Relaxed structures from a DFT study of Co(acac)2 adsorbed on Si-terminated CoSi2(111) precovered with 2.7 acac per nm²

They can include metastable forms and reference structures, such as a clean host or a free molecule. Learned potentials proposed many of the starting structures, and made any amorphous part.

A slab (C30Co49H42O12Si96, net moment 0.7 μB), relaxed in rev-vdW-DF2 with the first 72 atoms held:
229
Lattice="13.1029 0 0 -6.5515 11.3475 0 0 0 32.5" pbc="T T F"
Si 4.368 0 6
Si 10.919 0 6
Si 1.092 1.891 6
Si 7.643 1.891 6
Si -2.184 3.783 6
Si 4.368 3.783 6
Si 1.092 5.674 6
Si 7.643 5.674 6
Si -2.184 7.565 6
Si 4.368 7.565 6
Si -5.46 9.456 6
Si 1.092 9.456 6
Co 2.184 0 6.772
Co 8.735 0 6.772
Co -1.092 1.891 6.772
Co 5.46 1.891 6.772
Co 2.184 3.783 6.772
Co 8.735 3.783 6.772
Co -1.092 5.674 6.772
Co 5.459 5.674 6.772
Co -4.368 7.565 6.772
Co 2.184 7.565 6.772
Co -1.092 9.456 6.772
Co 5.459 9.456 6.772
Si 0 0 7.544
Si 6.551 0 7.544
Si 3.276 1.891 7.544
Si 9.827 1.891 7.544
Si 0 3.783 7.544
Si 6.551 3.783 7.544
Si -3.276 5.674 7.544
Si 3.276 5.674 7.544
Si 0 7.565 7.544
Si 6.551 7.565 7.544
Si -3.276 9.456 7.544
Si 3.276 9.456 7.544
Si 2.184 0 9.088
Si 8.735 0 9.088
Si -1.092 1.891 9.088
Si 5.46 1.891 9.088
Si 2.184 3.783 9.088
Si 8.735 3.783 9.088
Si -1.092 5.674 9.088
Si 5.459 5.674 9.088
Si -4.368 7.565 9.088
Si 2.184 7.565 9.088
Si -1.092 9.456 9.088
Si 5.459 9.456 9.088
Co 0 0 9.861
Co 6.551 0 9.861
Co 3.276 1.891 9.861
Co 9.827 1.891 9.861
Co 0 3.783 9.861
Co 6.551 3.783 9.861
Co -3.276 5.674 9.861
Co 3.276 5.674 9.861
Co 0 7.565 9.861
Co 6.551 7.565 9.861
Co -3.276 9.456 9.861
Co 3.276 9.456 9.861
Si 4.368 0 10.633
Si 10.919 0 10.633
Si 1.092 1.891 10.633
Si 7.643 1.891 10.633
Si -2.184 3.783 10.633
Si 4.368 3.783 10.633
Si 1.092 5.674 10.633
Si 7.643 5.674 10.633
Si -2.184 7.565 10.633
Si 4.368 7.565 10.633
Si -5.46 9.456 10.633
Si 1.092 9.456 10.633
Si 6.556 0.001 12.181
Si 3.266 1.88 12.173
Si 9.828 1.897 12.183
Si -0.007 3.779 12.174
Si 6.554 3.775 12.171
Si -3.266 5.673 12.184
Si 3.271 5.665 12.171
Si -0.005 7.575 12.18
Si 6.548 7.557 12.171
Si -3.277 9.45 12.176
Si 3.269 9.456 12.173
Si 6.549 11.338 12.173
Co 10.908 0.002 12.949
Co 1.076 5.676 12.928
Co 7.653 5.661 12.945
Co -2.18 11.334 12.937
Co 1.082 1.884 12.956
Co 7.657 1.891 12.953
Co -2.188 3.79 12.961
Co 4.365 3.771 12.952
Co -2.171 7.564 12.954
Co 4.362 7.558 12.965
Co 7.642 9.448 12.97
Co 1.083 9.468 12.955
Si 5.462 1.884 13.622
Si 12.004 1.887 13.648
Si 2.177 3.787 13.646
Si 5.465 5.665 13.638
Si 2.175 7.566 13.621
Si 8.739 7.556 13.63
Si 5.453 9.457 13.639
Si 2.187 0 13.672
Si 8.731 3.774 13.716
Si -1.092 5.665 13.721
Si -1.105 9.452 13.723
Si 2.184 11.339 13.712
Si 1.076 5.7 15.241
Si 1.095 1.919 15.295
Si 7.663 1.871 15.274
Si 4.379 3.78 15.303
Si 10.907 3.788 15.281
Si 7.664 5.645 15.274
Si -2.156 7.547 15.275
Si 4.368 7.572 15.325
Si -5.428 9.476 15.325
Si 1.047 9.473 15.276
Si -2.171 11.337 15.255
Si 4.345 11.342 15.278
Co 5.476 1.871 15.865
Co 11.995 1.879 15.901
Co 2.181 3.838 15.912
Co 5.491 5.678 15.898
Co -4.35 7.541 15.874
Co 2.157 7.588 15.863
Co 5.475 9.479 15.896
Co 2.22 0.038 15.95
Co 8.715 3.759 16.035
Co -1.079 5.641 16.048
Co 2.178 11.31 16.028
Co -1.139 9.444 16.053
Si 0.032 0.015 16.686
Si 9.817 1.862 16.653
Si 3.264 1.954 16.671
Si 0.051 3.78 16.697
Si 6.516 3.787 16.717
Si 3.311 5.693 16.655
Si 9.818 5.659 16.652
Si 0.008 7.556 16.66
Si 6.566 7.588 16.664
Si 3.315 9.434 16.709
Si -3.317 9.483 16.726
Si -0.016 11.345 16.667
O -0.035 2.884 18.232
O 3.667 2.264 18.347
O 3.375 6.21 18.323
O -3.944 9.015 18.329
O 0.025 0.014 18.416
O 6.136 3.55 18.427
O 6.623 7.678 18.401
O 3.325 8.994 18.413
H -1.547 8.015 18.917
H -2.21 4.359 18.99
H 8.491 2.515 19.117
H 1.3 10.548 19.165
H -3.762 11.302 19.16
C -0.79 2.812 19.299
H 1.773 4.344 19.26
C -3.634 8.187 19.295
C 4.11 1.593 19.38
C 6.387 2.668 19.374
C 2.624 6.278 19.391
C 2.471 8.792 19.393
C 7.156 7.186 19.489
C 12.594 0.319 19.57
H 5.797 5.57 19.716
C -1.477 4.05 19.761
C -2.224 8.176 19.778
C 5.412 1.79 19.864
C 7.767 2.696 19.939
H -0.759 4.882 19.85
C 8.489 7.372 19.881
C 2.194 7.516 19.897
C 3.16 0.613 19.969
C 12.17 1.591 19.971
C 2.258 4.984 20.023
H 5.202 9.77 20.034
C 1.847 10.018 19.971
H -1.951 9.162 20.194
H 8.001 3.703 20.328
H 3.177 4.442 20.306
C 6.205 6.394 20.327
H 2.63 10.717 20.314
H 2.273 1.144 20.363
H -2.057 7.397 20.532
C 5.902 10.493 20.488
H 5.346 7.027 20.609
H 6.871 9.972 20.561
H 5.704 1.178 20.721
H 7.911 1.95 20.73
H -1.99 3.902 20.718
H 3.609 0.023 20.777
H 8.8 6.821 20.77
H 1.562 7.473 20.785
H 1.162 9.79 20.799
H 1.623 5.093 20.91
H 11.7 1.64 20.954
H 6.676 5.997 21.236
H 5.565 10.787 21.49
H 4.828 3.982 22.093
H -0.421 7.366 22.37
H -4.751 10.193 22.457
H 9.428 1.898 22.712
Co 0.54 3.117 23.137
C 4.661 3.618 23.12
O 2.303 3.651 23.078
O 0.167 4.923 23.079
O 0.92 1.313 23.221
C 3.339 2.897 23.189
C -0.988 5.474 23.216
C -0.971 6.981 23.242
C 2.089 0.784 23.334
C 3.289 1.506 23.345
O -1.227 2.594 23.252
H -1.982 7.407 23.25
H 5.499 2.966 23.396
C 10.851 3.367 23.36
C -2.191 4.768 23.353
C -4.45 10.627 23.425
H 4.226 0.959 23.453
C 9.532 2.654 23.506
H 8.681 3.344 23.465
H 9.985 5.33 23.466
H -3.457 10.242 23.688
H 4.641 4.496 23.781
H -0.432 7.324 24.139
H -5.184 10.292 24.172
H 9.509 2.115 24.466

A slab (C30Co49H42O12Si96, net moment 1.2 μB), relaxed in rev-vdW-DF2 with the first 72 atoms held:
229
Lattice="13.1029 0 0 -6.5515 11.3475 0 0 0 32.5" pbc="T T F"
Si 4.368 0 6
Si 10.919 0 6
Si 1.092 1.891 6
Si 7.643 1.891 6
Si -2.184 3.783 6
Si 4.368 3.783 6
Si 1.092 5.674 6
Si 7.643 5.674 6
Si -2.184 7.565 6
Si 4.368 7.565 6
Si -5.46 9.456 6
Si 1.092 9.456 6
Co 2.184 0 6.772
Co 8.735 0 6.772
Co -1.092 1.891 6.772
Co 5.46 1.891 6.772
Co 2.184 3.783 6.772
Co 8.735 3.783 6.772
Co -1.092 5.674 6.772
Co 5.459 5.674 6.772
Co -4.368 7.565 6.772
Co 2.184 7.565 6.772
Co -1.092 9.456 6.772
Co 5.459 9.456 6.772
Si 0 0 7.544
Si 6.551 0 7.544
Si 3.276 1.891 7.544
Si 9.827 1.891 7.544
Si 0 3.783 7.544
Si 6.551 3.783 7.544
Si -3.276 5.674 7.544
Si 3.276 5.674 7.544
Si 0 7.565 7.544
Si 6.551 7.565 7.544
Si -3.276 9.456 7.544
Si 3.276 9.456 7.544
Si 2.184 0 9.088
Si 8.735 0 9.088
Si -1.092 1.891 9.088
Si 5.46 1.891 9.088
Si 2.184 3.783 9.088
Si 8.735 3.783 9.088
Si -1.092 5.674 9.088
Si 5.459 5.674 9.088
Si -4.368 7.565 9.088
Si 2.184 7.565 9.088
Si -1.092 9.456 9.088
Si 5.459 9.456 9.088
Co 0 0 9.861
Co 6.551 0 9.861
Co 3.276 1.891 9.861
Co 9.827 1.891 9.861
Co 0 3.783 9.861
Co 6.551 3.783 9.861
Co -3.276 5.674 9.861
Co 3.276 5.674 9.861
Co 0 7.565 9.861
Co 6.551 7.565 9.861
Co -3.276 9.456 9.861
Co 3.276 9.456 9.861
Si 4.368 0 10.633
Si 10.919 0 10.633
Si 1.092 1.891 10.633
Si 7.643 1.891 10.633
Si -2.184 3.783 10.633
Si 4.368 3.783 10.633
Si 1.092 5.674 10.633
Si 7.643 5.674 10.633
Si -2.184 7.565 10.633
Si 4.368 7.565 10.633
Si -5.46 9.456 10.633
Si 1.092 9.456 10.633
Si 6.539 0.015 12.138
Si 3.269 1.89 12.138
Si 9.838 1.915 12.143
Si 0.006 3.777 12.134
Si 6.567 3.804 12.139
Si -3.269 5.664 12.138
Si 3.299 5.691 12.132
Si 0.003 7.584 12.13
Si 6.559 7.554 12.133
Si -3.26 9.477 12.14
Si 3.273 9.462 12.134
Si 0.01 0.029 12.154
Co 10.922 0.021 12.986
Co 7.656 1.92 13.011
Co 4.386 3.808 12.998
Co 1.115 5.708 12.98
Co 7.663 5.687 13.047
Co -2.166 7.58 13.002
Co 4.399 7.59 13.016
Co -5.444 9.478 12.962
Co 1.083 9.493 13.003
Co 4.363 0.019 13.053
Co 1.1 1.906 13.066
Co -2.162 3.789 13.05
Si 8.737 0.012 13.525
Si 5.457 1.906 13.522
Si 2.198 3.803 13.505
Si -1.08 5.675 13.513
Si -4.359 7.577 13.503
Si 2.196 7.586 13.501
Si 5.469 9.474 13.513
Si 12.006 1.875 13.607
Si 8.742 3.78 13.58
Si 5.467 5.671 13.569
Si -1.106 9.453 13.569
Si -4.379 11.333 13.605
Si 7.238 1.214 15.227
Si 0.708 5.016 15.199
Si -2.579 6.864 15.237
Si 0.697 8.775 15.227
Si 7.286 8.811 15.192
Si 3.962 10.703 15.224
Si 0.702 1.208 15.3
Si 3.984 3.133 15.254
Si 10.519 3.083 15.285
Si 7.243 4.971 15.305
Si 4.004 6.888 15.265
Si -2.577 10.633 15.282
Co 5.037 1.179 15.623
Co 1.785 3.109 15.6
Co -1.489 4.954 15.63
Co 1.814 6.89 15.591
Co 8.333 6.865 15.603
Co 5.078 8.784 15.635
Co 8.338 3.058 15.719
Co 5.055 4.989 15.715
Co -1.485 8.725 15.73
Co 1.746 10.666 15.65
Co 11.602 1.199 15.802
Co -4.751 10.653 15.8
Si 2.898 1.292 16.543
Si -0.377 6.825 16.482
Si 6.211 6.977 16.537
Si 2.896 8.795 16.458
Si 6.152 10.648 16.538
Si 6.131 2.985 16.563
Si -0.314 3.087 16.582
Si 2.803 4.995 16.605
Si 9.392 5.006 16.574
Si -3.679 8.674 16.601
Si -0.39 10.671 16.584
Si 9.404 1.142 16.668
H 10.726 3.341 17.832
H 5.582 5.016 17.82
H -2.654 10.694 17.912
O 0.161 6.304 18.045
O 2.77 9.31 18.124
O 2.805 1.56 18.302
O 6.261 2.768 18.331
O 6.485 7.212 18.327
O 9.145 0.767 18.425
O -0.029 2.92 18.374
O 2.717 4.975 18.354
O 9.253 5.234 18.37
O -3.611 8.409 18.433
Co 0.988 10.592 18.449
C -2.134 3.742 18.815
C 6.054 5.002 18.817
C -3.307 10.681 18.787
H 4.191 7.305 19.019
C 3.76 9.404 19.044
C 2.639 0.523 19.108
C 6.406 3.73 19.21
C 10.127 4.747 19.235
C 6.459 6.258 19.226
C -0.88 3.345 19.277
C 0.298 6.682 19.28
H -0.444 8.671 19.295
C -3.602 9.404 19.276
C 10.028 0.511 19.425
O 6.131 0.198 19.51
H -1.676 7.432 19.473
C 2.344 5.235 19.582
C 4.143 10.629 19.559
H 0.621 0.701 19.675
C 4.087 8.135 19.731
C -0.657 7.7 19.786
C 1.317 6.082 20.026
C 1.612 0.742 20.164
H 4.993 8.243 20.333
O 1.478 9.738 20.273
H 4.49 1.806 20.4
H 9.754 2.407 20.423
H 3.228 3.465 20.36
H 3.239 7.89 20.391
H 4.836 10.571 20.404
H 7.198 2.268 20.542
C 7.042 3.349 20.505
H 4.226 4.901 20.545
H 1.731 1.75 20.576
H 8.022 3.837 20.583
C 3.187 4.536 20.608
C -2.948 5.394 20.584
H -3.578 6.285 20.561
C 6.807 6.614 20.634
C 9.859 1.342 20.657
C -0.424 3.313 20.696
H 7.115 7.659 20.704
C -3.846 9.103 20.721
C 5.887 0.219 20.759
H 0.608 3.674 20.782
H -1.93 5.692 20.865
H -0.6 7.847 20.872
H -3.589 8.063 20.94
H 1.645 0.01 20.976
H 7.604 5.969 21.02
H -4.905 9.251 20.987
H -0.453 2.271 21.055
H 1.301 6.266 21.102
H 8.945 1.018 21.191
C 4.79 1.153 21.227
H 10.702 1.195 21.349
H 5.931 6.454 21.283
H 6.438 3.678 21.363
H -1.074 3.897 21.353
H 9.787 4.713 21.371
H -3.239 9.758 21.36
C 1.071 9.967 21.455
H 3.915 0.584 21.574
H 2.808 4.67 21.63
C 0.012 10.83 21.755
H 5.134 1.76 22.079
H 1.776 8.169 22.413
H 2.872 9.551 22.545
C 1.809 9.259 22.572
H -0.281 10.975 22.795
H 1.397 9.492 23.562

A slab (C30Co49H42O12Si96, net moment 0.7 μB), relaxed in rev-vdW-DF2 with the first 72 atoms held:
229
Lattice="13.1029 0 0 -6.5515 11.3475 0 0 0 32.5" pbc="T T F"
Si 4.368 0 6
Si 10.919 0 6
Si 1.092 1.891 6
Si 7.643 1.891 6
Si -2.184 3.783 6
Si 4.368 3.783 6
Si 1.092 5.674 6
Si 7.643 5.674 6
Si -2.184 7.565 6
Si 4.368 7.565 6
Si -5.46 9.456 6
Si 1.092 9.456 6
Co 2.184 0 6.772
Co 8.735 0 6.772
Co -1.092 1.891 6.772
Co 5.46 1.891 6.772
Co 2.184 3.783 6.772
Co 8.735 3.783 6.772
Co -1.092 5.674 6.772
Co 5.459 5.674 6.772
Co -4.368 7.565 6.772
Co 2.184 7.565 6.772
Co -1.092 9.456 6.772
Co 5.459 9.456 6.772
Si 0 0 7.544
Si 6.551 0 7.544
Si 3.276 1.891 7.544
Si 9.827 1.891 7.544
Si 0 3.783 7.544
Si 6.551 3.783 7.544
Si -3.276 5.674 7.544
Si 3.276 5.674 7.544
Si 0 7.565 7.544
Si 6.551 7.565 7.544
Si -3.276 9.456 7.544
Si 3.276 9.456 7.544
Si 2.184 0 9.088
Si 8.735 0 9.088
Si -1.092 1.891 9.088
Si 5.46 1.891 9.088
Si 2.184 3.783 9.088
Si 8.735 3.783 9.088
Si -1.092 5.674 9.088
Si 5.459 5.674 9.088
Si -4.368 7.565 9.088
Si 2.184 7.565 9.088
Si -1.092 9.456 9.088
Si 5.459 9.456 9.088
Co 0 0 9.861
Co 6.551 0 9.861
Co 3.276 1.891 9.861
Co 9.827 1.891 9.861
Co 0 3.783 9.861
Co 6.551 3.783 9.861
Co -3.276 5.674 9.861
Co 3.276 5.674 9.861
Co 0 7.565 9.861
Co 6.551 7.565 9.861
Co -3.276 9.456 9.861
Co 3.276 9.456 9.861
Si 4.368 0 10.633
Si 10.919 0 10.633
Si 1.092 1.891 10.633
Si 7.643 1.891 10.633
Si -2.184 3.783 10.633
Si 4.368 3.783 10.633
Si 1.092 5.674 10.633
Si 7.643 5.674 10.633
Si -2.184 7.565 10.633
Si 4.368 7.565 10.633
Si -5.46 9.456 10.633
Si 1.092 9.456 10.633
Si 0.002 -0.001 12.169
Si 3.278 1.885 12.175
Si 9.819 1.89 12.175
Si -0.004 3.784 12.169
Si 6.548 3.779 12.182
Si 3.279 5.671 12.169
Si 9.826 5.672 12.181
Si -0.005 7.564 12.175
Si 6.553 7.559 12.173
Si -3.277 9.455 12.181
Si 3.272 9.459 12.169
Si -0.001 11.344 12.182
Co 4.367 -0.001 12.936
Co 7.641 1.888 12.937
Co 7.641 5.672 12.935
Co -2.184 7.564 12.934
Co 10.91 0 12.971
Co 1.095 1.885 12.974
Co -2.186 3.785 12.952
Co 4.37 3.782 12.954
Co 1.084 5.673 12.973
Co 4.371 7.558 12.967
Co -5.457 9.457 12.952
Co 1.092 9.459 12.955
Si 12.007 1.893 13.613
Si 2.186 3.781 13.614
Si 2.183 7.565 13.612
Si 5.461 9.455 13.608
Si 8.728 0.001 13.709
Si 5.452 1.885 13.693
Si 8.731 3.774 13.686
Si -1.099 5.674 13.701
Si 5.462 5.669 13.705
Si 8.729 7.558 13.683
Si -1.094 9.448 13.688
Si -4.363 11.342 13.703
Si 7.64 5.644 15.246
Si -2.209 7.55 15.246
Si -2.183 11.317 15.249
Si 1.104 1.845 15.332
Si 7.614 1.876 15.25
Si 4.374 3.763 15.28
Si 10.893 3.775 15.278
Si 1.052 5.666 15.329
Si 4.385 7.534 15.321
Si 7.652 9.43 15.277
Si 1.069 9.458 15.281
Si 4.323 11.345 15.329
Co 12.015 1.858 15.846
Co 2.149 3.764 15.844
Co 2.191 7.537 15.842
Co 5.43 9.451 15.839
Co 8.709 0.011 16.016
Co 5.442 1.859 15.989
Co 8.708 3.753 15.977
Co -1.119 5.678 16.003
Co 5.476 5.662 16.012
Co 8.723 7.528 15.973
Co -1.114 9.427 15.981
Co -4.35 11.32 16.005
Si 3.282 5.634 16.65
Si 3.281 1.876 16.695
Si 9.82 1.904 16.71
Si -0.052 3.766 16.672
Si 6.536 3.76 16.666
Si 9.811 5.648 16.659
Si -0.012 7.567 16.688
Si 6.564 7.566 16.697
Si -3.286 9.427 16.666
Si 3.236 9.446 16.66
Si -0.02 11.326 16.676
Si 6.563 11.3 16.675
O 0.661 7.785 18.328
O 6.452 8.265 18.337
O 10.45 2.153 18.367
O 3.133 2.51 18.354
O -0.106 3.546 18.401
O 3.058 5.361 18.361
O 3.192 9.181 18.382
O 6.387 11.152 18.399
H 8.177 3.507 18.822
H 8.763 6.977 18.822
H 5.438 1.237 18.916
H -1.62 9.117 18.865
C 3.975 2.679 19.345
C 10.159 3.016 19.313
C 7.323 8.423 19.308
C 0.367 8.606 19.309
C -0.634 4.025 19.504
C 3.742 5.189 19.469
H 4.715 7.07 19.519
C 2.67 9.636 19.499
C -6.08 10.92 19.526
H 10.412 0.037 19.69
C 8.732 3.114 19.708
H 0.639 5.709 19.692
C 8.118 7.235 19.697
C -1.053 8.678 19.722
H 1.301 1.512 19.778
C 4.755 1.489 19.764
H 4.103 0.609 19.892
H 8.307 2.115 19.905
C -1.957 3.821 19.904
C 4.172 3.942 19.928
H 7.467 6.358 19.853
H -1.473 7.67 19.877
C 1.359 9.399 19.913
C 7.497 9.671 19.931
C 4.097 6.444 20.189
C 0.281 4.874 20.322
C 3.588 10.502 20.298
C 0.702 0.79 20.361
H 3.187 7.032 20.398
H 4.532 9.966 20.497
H -0.26 1.29 20.567
H 8.567 3.786 20.559
H 1.179 4.294 20.598
H 8.752 7.411 20.575
H -1.209 9.292 20.617
H 5.353 1.665 20.668
H 4.786 3.958 20.831
H -2.265 4.383 20.789
H -5.014 9.658 20.85
H 1.051 9.911 20.826
H 4.639 6.252 21.123
H -0.206 5.261 21.226
H 3.14 10.825 21.247
H 1.205 0.556 21.308
H 1.454 7.042 22.095
H 5.87 8.313 22.21
H 4.184 0.617 22.699
H 9.733 3.258 22.714
O -3.135 5.783 23.045
O -1.09 7.221 22.987
Co -2.893 7.613 23.019
C 7.436 7.185 23.144
C 1.256 7.455 23.097
O 8.412 8.019 23.06
C -0.123 8.059 23.128
O -2.664 9.44 23.108
H 8.003 3.163 23.192
C 8.845 5.165 23.18
C 7.592 5.793 23.206
C 6.07 7.818 23.175
H 6.702 5.173 23.315
H 2.034 8.192 23.331
C -0.293 9.443 23.287
C -1.548 10.064 23.265
C 4.875 0.206 23.448
H 5.845 0.715 23.375
C 8.957 3.674 23.373
H 5.277 7.085 23.372
H 0.593 10.062 23.432
H 1.312 6.62 23.811
H 6.045 8.599 23.949
H 4.441 0.417 24.439
H 9.269 3.469 24.41

A slab (C30Co49H42O12Si96, net moment 1.4 μB), relaxed in rev-vdW-DF2 with the first 72 atoms held:
229
Lattice="13.1029 0 0 -6.5515 11.3475 0 0 0 32.5" pbc="T T F"
Si 4.368 0 6
Si 10.919 0 6
Si 1.092 1.891 6
Si 7.643 1.891 6
Si -2.184 3.783 6
Si 4.368 3.783 6
Si 1.092 5.674 6
Si 7.643 5.674 6
Si -2.184 7.565 6
Si 4.368 7.565 6
Si -5.46 9.456 6
Si 1.092 9.456 6
Co 2.184 0 6.772
Co 8.735 0 6.772
Co -1.092 1.891 6.772
Co 5.46 1.891 6.772
Co 2.184 3.783 6.772
Co 8.735 3.783 6.772
Co -1.092 5.674 6.772
Co 5.459 5.674 6.772
Co -4.368 7.565 6.772
Co 2.184 7.565 6.772
Co -1.092 9.456 6.772
Co 5.459 9.456 6.772
Si 0 0 7.544
Si 6.551 0 7.544
Si 3.276 1.891 7.544
Si 9.827 1.891 7.544
Si 0 3.783 7.544
Si 6.551 3.783 7.544
Si -3.276 5.674 7.544
Si 3.276 5.674 7.544
Si 0 7.565 7.544
Si 6.551 7.565 7.544
Si -3.276 9.456 7.544
Si 3.276 9.456 7.544
Si 2.184 0 9.088
Si 8.735 0 9.088
Si -1.092 1.891 9.088
Si 5.46 1.891 9.088
Si 2.184 3.783 9.088
Si 8.735 3.783 9.088
Si -1.092 5.674 9.088
Si 5.459 5.674 9.088
Si -4.368 7.565 9.088
Si 2.184 7.565 9.088
Si -1.092 9.456 9.088
Si 5.459 9.456 9.088
Co 0 0 9.861
Co 6.551 0 9.861
Co 3.276 1.891 9.861
Co 9.827 1.891 9.861
Co 0 3.783 9.861
Co 6.551 3.783 9.861
Co -3.276 5.674 9.861
Co 3.276 5.674 9.861
Co 0 7.565 9.861
Co 6.551 7.565 9.861
Co -3.276 9.456 9.861
Co 3.276 9.456 9.861
Si 4.368 0 10.633
Si 10.919 0 10.633
Si 1.092 1.891 10.633
Si 7.643 1.891 10.633
Si -2.184 3.783 10.633
Si 4.368 3.783 10.633
Si 1.092 5.674 10.633
Si 7.643 5.674 10.633
Si -2.184 7.565 10.633
Si 4.368 7.565 10.633
Si -5.46 9.456 10.633
Si 1.092 9.456 10.633
Si 0.02 0.076 12.177
Si 3.254 1.859 12.171
Si 9.853 1.946 12.179
Si -0.018 3.732 12.164
Si 6.595 3.835 12.176
Si 9.802 5.619 12.169
Si 3.324 5.734 12.171
Si 6.528 7.514 12.173
Si 0.029 7.614 12.154
Si 3.254 9.42 12.179
Si -3.248 9.522 12.162
Si -0.03 11.311 12.18
Co 10.918 0.029 12.889
Co 7.652 1.9 12.873
Co 4.396 3.807 12.892
Co 1.114 5.696 12.864
Co -2.176 7.595 12.866
Co -5.46 9.488 12.854
Co 4.355 0.02 13.134
Co -2.17 3.779 13.14
Co 1.091 9.459 13.07
Co 1.094 1.906 13.153
Co 7.661 5.673 13.159
Co 4.388 7.572 13.166
Si -1.059 5.725 13.429
Si 5.487 1.937 13.532
Si 2.225 3.834 13.47
Si -4.343 7.623 13.454
Si 5.48 9.517 13.483
Si 8.751 0.034 13.552
Si 2.147 7.511 13.727
Si -1.121 9.406 13.716
Si -4.411 11.279 13.75
Si 11.969 1.813 13.799
Si 8.693 3.69 13.784
Si 5.43 5.607 13.761
Si 7.453 9.133 15.131
Si 7.444 1.599 15.185
Si 4.213 3.478 15.233
Si 0.942 5.35 15.17
Si -2.335 7.233 15.166
Si 4.165 11.075 15.209
Si 0.863 1.433 15.438
Si 10.662 3.318 15.447
Si 0.872 9.059 15.386
Si -2.438 10.911 15.415
Si 7.391 5.208 15.458
Si 4.113 7.12 15.473
Co 1.985 3.365 15.616
Co -1.295 5.242 15.551
Co 8.522 7.142 15.6
Co 5.211 9.063 15.643
Co 5.207 1.494 15.726
Co 1.936 11.031 15.776
Co 1.946 7.175 16.011
Co -1.285 9.054 15.992
Co -4.604 10.877 16.048
Co 8.508 3.352 16.113
Co 5.239 5.285 16.071
Co 11.792 1.487 16.162
Si -0.172 3.481 16.511
Si 9.661 5.345 16.481
Si 6.417 7.332 16.509
Si 3.092 9.165 16.523
Si 3.074 1.585 16.638
Si -0.196 11.044 16.634
Si -0.294 7.045 16.696
Si -3.524 8.893 16.65
Si 6.273 10.839 16.66
Si 6.271 3.215 16.792
Si 2.928 5.163 16.769
Si 9.568 1.407 16.925
H 5.682 5.471 17.911
O -2.818 5.864 18.01
H -2.335 10.894 18.012
O 0.374 4.069 18.061
O 6.72 7.634 18.25
O 3.002 9.713 18.182
O 2.807 1.656 18.392
O -3.264 8.543 18.447
O -0.294 7.077 18.456
Co 1.104 10.912 18.535
O 6.124 3.186 18.596
O 2.986 5.197 18.558
O 9.323 1.036 18.769
C -3.046 10.811 18.845
C 6.174 5.481 18.909
H 4.326 7.565 18.867
H -0.735 1.869 19.01
C 2.73 0.541 19.132
H 9.444 3.486 19.097
C -2.717 5.404 19.219
C 6.717 6.72 19.2
C 3.907 9.648 19.165
C 0.446 3.614 19.278
C -3.164 9.481 19.332
C 6.278 4.191 19.427
H 8.379 4.821 19.386
H 0.666 0.409 19.57
O 6.22 0.494 19.598
H -1.589 3.259 19.644
C -0.64 2.716 19.721
C 9.364 4.436 19.662
C -0.605 6.668 19.653
C 4.179 8.289 19.678
C 10.089 0.661 19.804
C 2.599 4.815 19.751
C 4.236 10.795 19.867
C -1.681 5.854 20.027
C 1.616 0.511 20.121
C 1.491 4.035 20.094
H 3.268 7.979 20.216
H 1.247 7.489 20.326
O 1.507 9.939 20.276
H 5.02 8.271 20.38
C 7.343 7.156 20.488
H 7.402 8.253 20.496
H 4.407 1.941 20.566
H 4.397 5.689 20.56
H 8.367 6.764 20.584
H 1.589 1.447 20.693
H -0.508 2.35 20.746
H 9.411 4.249 20.741
C 0.282 7.18 20.741
C 5.956 0.457 20.84
C -2.965 9.075 20.755
H 4.861 10.644 20.751
H -4.856 11.013 20.813
H 7.144 2.905 20.899
C 6.569 3.839 20.851
C 3.428 5.321 20.905
H -2.971 7.984 20.851
H 10.177 2.473 21.023
C 9.894 1.418 21.085
H 1.423 3.76 21.149
H -1.693 5.533 21.071
H -1.992 9.468 21.104
H -0.175 8.072 21.202
C 4.758 1.244 21.336
H 8.825 1.377 21.359
H 5.628 3.687 21.399
H 7.115 4.641 21.362
H 2.905 6.143 21.422
H 6.764 6.814 21.359
H -3.727 9.507 21.421
H 0.412 6.423 21.528
C 1.171 10.208 21.476
H 3.939 0.552 21.583
H 3.571 4.521 21.647
C 0.128 11.077 21.813
H 10.467 0.955 21.9
H 5.007 1.783 22.263
H 1.963 8.45 22.456
H 3.032 9.858 22.474
C 1.98 9.544 22.57
H -0.135 11.209 22.864
H 1.619 9.806 23.573
